Within vdW-DF-cx, ZnMnF6 (P312) is found to have a maximum spin magnetic moment on a single atom of 2.654 μ_B.
Within SevenNet-l3i5 (machine-learned potential), SnBiTe3 (R-3) (remark: doubtful: it includes the strain energy of another functional's geometry) is found to have a formation energy of -0.17 eV per atom.
Within GGA-PBEsol, CsBrCl2 (P63/mmc) (+3% biaxial strain in the (0001) plane) is found to have a ΔE vs. the undeformed cell of 2.366 meV/atom and a mean biaxial stress (tension positive) of 0.290 GPa.
diiron silicide (Fe2Si) (P-3m1) (biaxially strained by -0.5% in the (0001) plane) was studied in MACE-MPA-0 (machine-learned potential), where its ΔE vs. the undeformed cell equals 0.815 meV/atom and its mean biaxial stress (tension positive) equals -2.410 GPa.